DFT results

amorphous Al2O3 with 7.2 OH per nm², C atom (bonded to 3 H and C; one of 2 alike) of intact adsorbed HNEt2, coverage 0.90 per nm² | r2SCAN ΔSCF on r2SCAN+rVV10 geometries (remark: one small patch, and a learned potential made the glass; the surface is metastable, as it has a lower form) | C 1s core-electron binding energy (CEBE) from the adsorbate-free substrate's vacuum level on a scale anchored to one measured line 290.38 eV
pristine RuAl(110), C atom (bonded to 3 H and C) of intact adsorbed acetic acid, adsorption density 1.00 nm⁻² | r2SCAN ΔSCF on r2SCAN+rVV10 geometries (remark: its lab check passed, but had no case like this) | Fermi-referenced C 1s XPS binding energy calibrated to a single measured peak 285.06 eV
clean Ru(0001) surface, C atom (bonded to 3 H and N; C-N 1.45 Å; one of 4 alike) of intact adsorbed Sn(NMe2)4, adsorption density 0.99 nm⁻² | PBEsol ΔSCF on r2SCAN+rVV10 geometries (remark: its lab check passed, but had no case like this; partly dissociated, with a bond stretched by over 18%; at best metastable, as a reacted form is lower) | Fermi-referenced C 1s XPS binding energy calibrated to a single measured peak 284.75 eV
hydrogen-passivated Si(100)-2×1 surface with a single H on every dimer atom, C atom (in C6H10; bonded to 2 C, and to Si of the surface; one of 2 alike) of reacted 3-hexyne (inserted into a surface Si-Si bond), adsorption density 0.85 nm⁻² | r2SCAN ΔSCF on r2SCAN+rVV10 geometries (remark: other products may be lower) | C 1s core-electron binding energy (CEBE) from the adsorbate-free substrate's vacuum level on a scale anchored to one measured line 288.43 eV
dried amorphous SiO2, with strained, exposed Si and 1.4 free OH per nm², C atom (in C2H6Al; bonded to 3 H and Al; one of 2 alike) of reacted AlMe3 (split into C2H6Al (on O) and CH3 (on Si)), coverage 0.69 per nm² | PBEsol ΔSCF on r2SCAN+rVV10 geometries (remark: its lab check passed, but had no case like this; one small patch, and a learned potential made the glass; the surface is metastable, as it has a lower form; other products may be lower) | C 1s core-electron binding energy (CEBE) from the adsorbate-free substrate's vacuum level on a scale anchored to one measured line 289.02 eV
Ir(111)-(2×2) with 0.25 ML of O in fcc sites, C atom (in C2F3O2; bonded to 3 F and C) of reacted CF3COOH (split into C2F3O2 (on Ir) and H (on O)), adsorption density 0.98 nm⁻² | r2SCAN ΔSCF on r2SCAN+rVV10 geometries (remark: its lab check passed, but had no case like this; other products may be lower) | Fermi-referenced C 1s XPS binding energy calibrated to a single measured peak 291.82 eV
(110) surface of molybdenum with a 2×1 superstructure of oxygen in threefold hollows at half-monolayer coverage, C atom (bonded to 2 F and C, and to Mo of the surface; one of 2 alike) of intact adsorbed hexafluorobutadiene, adsorption density 0.89 nm⁻² | RPBE ΔSCF on r2SCAN+rVV10 geometries (remark: its lab check passed, but had no case like this; a bond of the surface opens) | Fermi-referenced C 1s XPS binding energy calibrated to a single measured peak 287.56 eV
clean W(110) surface, C atom (bonded to H, 2 C and Ru; one of 5 alike) of intact adsorbed RuCp2, adsorption density 0.88 nm⁻² | r2SCAN ΔSCF on r2SCAN+rVV10 geometries (remark: its lab check passed, but had no case like this; partly dissociated, with a bond stretched by over 18%) | Fermi-referenced C 1s XPS binding energy calibrated to a single measured peak 284.48 eV
β-Si3N4(0001) (6.0 NH2/nm², 6.0 NH/nm²), C atom (in C2H4O; bonded to 3 H and C) of reacted MeCHO (turned into C2H6NO (with NH2 from the slab, on Si)), adsorption density 0.67 nm⁻² | PBEsol ΔSCF on r2SCAN+rVV10 geometries (remark: its lab check passed, but had no case like this; other products may be lower) | C 1s core-electron binding energy (CEBE) from the adsorbate-free substrate's vacuum level on a scale anchored to one measured line 289.06 eV
monoclinic HfO2(001) after amination, with bridge-bonded NH2 at 3.8 nm⁻² and bridge-bonded OH at 3.8 nm⁻², C atom (bonded to 3 H and C) of intact adsorbed acetic acid, adsorption density 0.95 nm⁻² | PBEsol ΔSCF on r2SCAN+rVV10 geometries (remark: its lab check passed, but had no case like this; the surface is metastable, as it has a lower form; at best metastable, as a reacted form is lower; a bond of the surface opens) | C 1s core-electron binding energy (CEBE) from the adsorbate-free substrate's vacuum level on a scale anchored to one measured line 289.67 eV
clean Rh(111) surface, C atom (in CH3; bonded to 3 H, and to 3 Rh of the surface) of reacted ZnMe2 (split into CH3Zn (on Rh) and CH3 (on Rh)), adsorption density 1.01 nm⁻² | PBEsol ΔSCF on r2SCAN+rVV10 geometries (remark: its lab check passed, but had no case like this; other products may be lower) | Fermi-referenced C 1s XPS binding energy calibrated to a single measured peak 284.14 eV
bare Cu(111), C atom (bonded to O and Ru) of intact adsorbed tricarbonyl(1,3-cyclohexadiene)ruthenium, coverage 1.14 per nm² | PBEsol ΔSCF on r2SCAN+rVV10 geometries (remark: its lab check passed, but had no case like this; at best metastable, as a reacted form is lower) | Fermi-referenced C 1s XPS binding energy calibrated to a single measured peak 286.68 eV